Simulation summary

Calculations on Ca1 Na2 S1 Si1 Te3 (Cm) with AM05 yield a calculated E_gap of 1.07 eV.
Calculations on Br6 K2 P1 Tl1 (R-3) with r²SCAN (remark: without LO-TO splitting) yield a top zone-centre optical mode of 226 cm-1.
Calculations on La2NiAg (R3m) with r2SCAN+rVV10 yield a near-Fermi-level density of states (DOS, window half-width ≈ 0.2 eV) of 0.785 states/eV per atom and an avg. Fermi velocity vF of 3.127 10⁵ m/s.
With PET-MAD-S 1.6+D3(BJ) (machine-learned potential), we obtain for Ag1 Au1 Rb2 S2 (P-6m2) an elastic tensor component C44 of 18.11 GPa, a Poisson's ratio (Hill) of 0.283, a polycrystalline P-wave velocity of 3.423 km s⁻¹, a shear sound speed (polycrystalline) of 1.884 km s⁻¹ and a Debye temperature from elastic wave velocities of 210.5 K.
Calculations on Ag2 Cu1 Ru1 (P4mm) with LDA yield a mean atomic volume of 14.1 Å³ per atom.
Calculations on Ca2 Cd1 N1 Sn1 (P4/mmm) with r2SCAN+D3(BJ) yield a mean atomic volume of 21.4 Å³ per atom.
Calculations on Au1 Ba2 O4 Sc1 (P4/mmm) with r2SCAN+D3(BJ)-ATM yield a mean atomic volume of 17.6 Å³ per atom.
Calculations on Cu4 Ti3 (I4/mmm) ((001) plane strained biaxially by +2%) with PET-OMat-S (machine-learned potential) (remark: without LO-TO splitting) yield a top zone-centre optical mode of 306 cm-1.
Calculations on K2CaSnS4 (P2/m) with vdW-DF2 (remark: doubtful: the gap is so narrow that the bands may be crossed or inverted) yield a calculated E_gap of 0.09 eV.
Calculations on Na3AuC4N4 (R3c) with r²SCAN (remark: without LO-TO splitting) yield a top zone-centre optical mode of 2155 cm-1.
With GGA-PBEsol, we obtain for C1 Nb1 Si1 Zr1 (P63mc) (lattice parameters set to ZrNbAlC values) a near-Fermi-level density of states (DOS, window half-width ≈ 0.2 eV) of 0.412 states/eV per atom.
Calculations on Mo1 Si4 Ta1 Ti2 (Pmm2) with GGA-PBEsol yield a lowest Γ-point phonon frequency excluding acoustic modes (imaginary reported as negative) of 82.29 cm-1.
With r2SCAN+rVV10, we obtain for Mg3 Ni1 O4 (Pm-3m) (uniaxial strain ε = +3% along [110]) a total magnetic moment per atom of 0.00 Bohr magnetons per atom.
With HSEsol, we obtain for ordered Hf0.5Zr0.5O2 (Pmmn) ([010], [100] shear strain component = +2.25%) a calculated E_gap of 5.76 eV.
Calculations on Br6 Cu2 Te1 (R-3) with rVV10 yield a mean atomic volume of 28.6 Å³ per atom.
Calculations on Ag1 Rh2 Ru1 (P4/mmm) with rev-vdW-DF2 yield a near-Fermi-level density of states (DOS, window half-width ≈ 0.2 eV) of 0.921 states/eV per atom and an avg. Fermi velocity vF of 4.550 10⁵ m/s.
With HSE06, we obtain for La1 O8 V2 Y1 (I-4) (biaxially strained by -3% in the (100) plane, cell otherwise fixed) a calculated minimum direct band gap of 4.512 eV.
With WC, we obtain for Pd1 Y1 (Cmcm) (ε = +2.4% along [010], all other strain components zero) a calculated E_gap of 0.00 eV.
With MACE-MPA-0 (machine-learned potential), we obtain for Ni1 Si1 Zr1 (P4/nmm) a B0 of 168 GPa.
Calculations on trigonal silver dicyanamide (P3121) with r2SCAN+D4 yield a lowest Γ-point phonon frequency excluding acoustic modes (imaginary reported as negative) of 13.04 cm-1, a mean clamped-ion dielectric constant of 3.770, a n∞ (orientational average) of 1.942 and a ne − no of 0.640.
Calculations on PdCoO2 delafossite (biaxially strained by +2.4% in the (0001) plane, cell otherwise fixed) with r²SCAN yield a near-Fermi-level density of states (DOS, window half-width ≈ 0.2 eV) of 0.137 states/eV per atom, an energy difference ΔE with respect to the unstrained lattice of 16.60 meV atom⁻¹ and an average in-plane stress (σxx + σyy)/2 (tensile > 0) of 10.23 GPa.
Calculations on Mg3HfZrTiN6 (C2) with MACE-MPA-0 (machine-learned potential) yield a largest normal-mode wavenumber at the simulation cell's Brillouin-zone center of 615.9 cm-1 and an energy of mixing ΔE_mix (reference states: Mg3HfTi2N6 and Mg3HfZr2N6, both in space group C2/m) of 10.58 meV atom⁻¹.
With HSE06+D3(BJ), we obtain for ScSb3Se6 (R3m) a calculated E_gap of 0.73 eV.
With GGA-PBEsol, we obtain for Ru1 Si1 V1 (I4mm) an elastic tensor component C13 of 194.1 GPa, an elastic tensor component C33 of 313.4 GPa, an elastic tensor component C44 of 125.0 GPa, an orientationally averaged unscreened plasma frequency of 4.382 eV, a basal-plane Drude plasma energy ħω_p of 4.183 eV and an intraband plasma energy for polarisation parallel to the c axis of 4.755 eV.